Computed values

gas-phase reaction of RhCl(PF3)2 with CH4 giving the oxidative-addition product RhH(CH3)Cl(PF3)2 by ωB97M-V//ωB97X-D3(BJ) → Eckart tunneling factor at the highest transition state (100 °C) 1.4, Eckart tunneling factor at the highest transition state (200 °C) 1.2, Eckart tunneling factor at the highest transition state (300 °C) 1.1, Eckart tunneling factor at the highest transition state (400 °C) 1.1
gaseous Cu(CO)2, name: dicarbonylcopper by ωB97X-D3(BJ) → Hirshfeld charge on the Cu atom 0.34 e, Hirshfeld charge on each carbonyl ligand -0.17 e, Hirshfeld spin population on the Cu atom 0.21, Hirshfeld spin population on each carbonyl ligand 0.39
OH-terminated disordered RuO2 layer on Ru(0001) at 3.8 OH/nm², modelling native ruthenium oxide, reaction O-H* + SiMe3(NMe2) → O-SiMe3* + HNMe2 (SiMe3(NMe2) = (dimethylamino)trimethylsilane), 1.57 nm² cell, gas at 10 Pa by transition-state theory on rev-vdW-DF2//r2SCAN+rVV10 (remark: this method missed its lab check on sticking probabilities; a structure isn't fully relaxed; includes a change of the surface's moments; includes a rearrangement of the surface; its electronic state is in doubt; one patch of a glass that a learned potential made; other bonds change too; with estimated vibrations) → Arrhenius activation energy of the reaction from the adsorbed state (250 °C) 0.90 eV, log10 of the rate constant of the reaction from the adsorbed state in s⁻¹ (250 °C) 6.2
gas-phase EI fragmentation pathway CrO2 + e⁻ → CrO + O⁺ + 2e⁻ by r2SCAN-D4//ωB97X-D3(BJ) (remark: not checked against measurements) → thermochemical threshold energy at 0 K 19.13 eV
anatase TiO2 (I41/amd), Fe on Ti's site, charge -2, spin 2, about D2d symmetry, nucleus: Ti with 6 O at 1.83 to 2.00 Å, 3.75 Å from the atom with the most spin, mean of 4 alike by PBEsol on HSE06 geometries (remark: hardly checked against measurements for such a metal) → isotropic ⁴⁷Ti hyperfine coupling a -0.77 MHz, axial ⁴⁷Ti hyperfine coupling b (A∥ = a + 2b) 0.25 MHz
glassy InGaZnO4, O atom (neighbours Ga at 1.85 Å (which has 4 O), Zn at 1.95 Å (5 O), Ga at 2.00 Å (5 O)), defect-free, quenched sample 6, 1 eV broadening, energy scale calibrated to ZnO's measured peak by r2SCAN with half a core hole (remark: such values missed their lab check; a learned potential made the glass) → onset of the O K-edge absorption (where the cross-section reaches 0.25 Mb) 531.95 eV, centroid of the O K-edge absorption (over 528 to 548 eV) 539.15 eV, peak energy of the O K-edge absorption (1st of 3 peaks) 534.9 eV, peak energy of the O K-edge absorption (2nd of 3 peaks) 539.0 eV, peak energy of the O K-edge absorption (3rd of 3 peaks) 542.9 eV
isolated Rh adatom at an In-alloyed B-type step edge on Rh(111) (In in alternate edge sites) by PBEsol (remark: the same calculation in r2SCAN+rVV10 missed its lab check on barriers; the adatom is metastable, as it's lower once it enters or rearranges the surface; the added element's arrangement is assumed) → hopping barrier on the upper terrace 0.202 eV, hopping barrier along the step's foot 0.722 eV, barrier for descending the step by a hop, from its upper edge 1.052 eV, Ehrlich-Schwoebel barrier by a hop (descent saddle less terrace saddle) 0.861 eV, barrier for descending the step by exchange, from its upper edge 0.240 eV, Ehrlich-Schwoebel barrier by exchange (descent saddle less terrace saddle) 0.050 eV
interstitial O2 molecule in a-InGaZnO of composition In:Ga:Zn = 1:4:1, at a site beside a void where it rests at charge 0 as a triplet O2 molecule, with O bonded to no metal, and O bonded to In at 2.62 Å by HSE06 (relaxed in HSE06) (remark: a learned potential made the glass; not checked against measurements, and a related check on crystals missed; one site in one model; includes a lasting rearrangement of the glass) → transition level below conduction band (0/-2) 1.08 eV, transition level below conduction band (0/-1) 1.29 eV
wurtzite Al0.67Sc0.33N doped with Si (6.25% of cation sites), charge-compensated by cation vacancies (2.08% of cation sites), stress-free, one quasi-random Al28Sc16Si3N48 cell, lowest unconstrained path found for polarization reversal in 48 formula units by r2SCAN+rVV10 → volume per cation site (at the transition state) 22.72 Å³, c/a ratio (at the transition state) 1.463, calculated band gap (at the transition state) 2.62 eV
the reaction Ru(cymene)(chd)* → Ru(cyclo[C(C(CH3)2)CHCHC(CH3)CHCH])(chd)* + H* on Ru(0001) precovered with 5.0 H per nm², 1.59 nm² cell, chd: 1,3-cyclohexadiene, cymene: p-cymene by r2SCAN+rVV10//rev-vdW-DF2 (remark: the same calculation in rev-vdW-DF2 missed its lab check on clean surfaces' barriers; the search may have missed a lower arrangement of the layer; any barrier to entering the layer is left out) → energy of the transition state relative to the gas-phase reactant -1.91 eV
substitutional Re on the Zr site in freestanding 1T-ZrS2 monolayer by r2SCAN+rVV10 (remark: not checked against measurements) → formation energy when neutral (from hcp Re and hcp Zr) 4.96 eV
the gas-phase dissociative electron attachment e⁻ + AlCpCl2 → AlCl2 + Cp⁻ by r2SCAN-D4//ωB97X-D3(BJ) (remark: not checked against measurements) → thermochemical threshold energy at 0 K 1.55 eV